[PBEsol+DMFT] MoWVSnS8 in Cm: maximum long-time d-shell magnetic moment in the paramagnetic phase = 0.938 μB, largest instantaneous d-shell moment m_inst = 1.933 μB, mass enhancement m*/m = 2.005